First-principles data

Q: What does r2SCAN give for Zn$_5$Y$_2$Si in Cmcm, orthorhombic?
A: The Y 4d PDOS per atom integrated over occupied states is 2.6, the occupied Y 4d band centre relative to E$_F$ is -2.23 eV, the Zn 3d PDOS per atom integrated over occupied states is 9.9, the occupied Zn 3d band centre relative to E$_F$ is -7.48 eV, the Si 3p PDOS per atom integrated over occupied states is 3.7 and the occupied Si 3p band centre relative to E$_F$ is -2.62 eV.

Task: estimate the r2SCAN result for Y2Au2Ga3 in C2/m.
Answer: Y 4d PDOS per atom integrated over occupied states 2.1, occupied Y 4d band centre relative to E$_F$ -2.38 eV, Au 5d PDOS per atom integrated over occupied states 9.5, occupied Au 5d band centre relative to E$_F$ -5.26 eV, Ga 4s PDOS per atom integrated over occupied states 1.1 and occupied Ga 4s band centre relative to E$_F$ -6.90 eV

Task: estimate the r2SCAN result for PdYP in P6$_3$/mmc, hexagonal.
Answer: Y 4d PDOS per atom integrated over occupied states 2.0, occupied Y 4d band centre relative to E$_F$ -3.22 eV, Pd 4d PDOS per atom integrated over occupied states 9.3, occupied Pd 4d band centre relative to E$_F$ -3.97 eV, P 3p PDOS per atom integrated over occupied states 3.9 and occupied P 3p band centre relative to E$_F$ -3.78 eV

Q: What does r2SCAN+U give for NaTl2CuF8 in P-1?
A: The F 2p PDOS per atom integrated over occupied states is 5.6 and the occupied F 2p band centre relative to E$_F$ is -5.00 eV.